As2 Ga1 In1 [I$\bar{4}$2d, No. 122] was studied in r2SCAN, where its density equals 5.453 g/cm³, its mean distance to the nearest neighbour equals 2.507 Å, its lattice constant a equals 5.899 Å, its lattice constant c equals 11.70 Å and its mean distance from the As site to its 4 nearest neighbours equals 2.551 Å.
Within HSE06, Pb2Nb2O7 [Cmc21] is found to have a density of 7.492 g/cm³, a mean distance to the nearest neighbour of 1.995 Å, a lattice constant a of 3.932 Å, a lattice constant c of 5.926 Å and a mean distance from the Pb site to its first shell of neighbours of 2.772 Å.
Within r2SCAN, Nb5 Sc1 [Cmmm, No. 65] is found to have a density of 7.531 g/cm³, a mean distance to the nearest neighbour of 2.844 Å, a lattice constant a of 4.744 Å, a lattice constant b of 9.937 Å, a lattice constant c of 4.766 Å and a mean distance from the Nb site to its first shell of neighbours of 3.030 Å.
As1 La1 P1 Rh2 [I4mm, No. 107] was studied in r2SCAN, where its density equals 8.119 g/cm³, its mean distance to the nearest neighbour equals 2.531 Å, its lattice constant a equals 3.976 Å, its lattice constant c equals 11.66 Å and its mean distance from the Rh site to its 4 nearest neighbours equals 2.417 Å.
Within r2SCAN+rVV10, Mo3S5Te [P3m1] is found to have a density of 5.580 g/cm³, a mean distance to the nearest neighbour of 2.454 Å, a lattice constant a of 3.259 Å, a lattice constant c of 18.63 Å and a mean distance from the Mo site to its first shell of neighbours of 2.417 Å.
Within r2SCAN, Li3 Nb1 Se2 Te2 [Cmm2, No. 35] is found to have a density of 3.270 g/cm³, a mean distance to the nearest neighbour of 2.532 Å, a lattice constant a of 8.786 Å and a mean distance from the Li site to its 4 nearest neighbours of 2.717 Å.
Within r2SCAN, Be1 Cd2 Mg1 Se1 Te3 [Cm, No. 8] is found to have a density of 5.040 g/cm³, a mean distance to the nearest neighbour of 2.511 Å, a lattice constant a of 8.745 Å, a lattice constant b of 8.798 Å, a lattice constant c of 6.165 Å and a β of the conventional cell of 90.70 °.
Within r2SCAN, Co1 Ir3 La2 Ti4 [Amm2, No. 38] is found to have a density of 9.439 g/cm³, a mean distance to the nearest neighbour of 2.642 Å, a lattice constant a of 6.047 Å, a lattice constant b of 6.053 Å, a lattice constant c of 10.62 Å and a mean distance from Ir to its 5 nearest neighbours of 2.569 Å.